DFT results

C12H4CoS12 [P-1]
functional: r²SCAN+rVV10
mean Bader charge (Co): 0.76 e
mean Bader charge (C): -0.29 e
mean Bader charge (H): 0.12 e
mean Bader charge (S): 0.18 e

RbK(NH2)2 [Pm]
functional: r²SCAN+rVV10
electron effective mass: 0.44 electron masses

Ti4V2Al3C3 [C2/c]
functional: DFT (r2SCAN)
volume: 13 Å³ per atom

HfIn [C2/m]
functional: DFT (r2SCAN)
colour CIELAB (L*): 79
colour CIELAB (a*): 1
colour CIELAB (b*): 1
colour CIELAB (C*): 1